Calculated properties

Task: estimate the PBEsol on r²SCAN+rVV10 geometries result for Sn-substituted perovskite BaZrO3 (6 Sn on Zr sites per 8 formula units) (single SQS cell, stress σ = 0, SG P4/mmm, pseudocubic setting with a ≤ b ≤ c) (remark: not checked against measurements).
Answer: average a-axis dynamical effective charge of zirconium 5.75 e, bb component of the Born effective charge tensor averaged over Zr sites 5.75 e, mean cc component of the Born effective charge tensor of Zr 6.18 e, average a-axis dynamical effective charge of oxygen -2.52 e, bb component of the Born effective charge tensor averaged over O sites -2.52 e and mean cc component of the Born effective charge tensor of O -2.56 e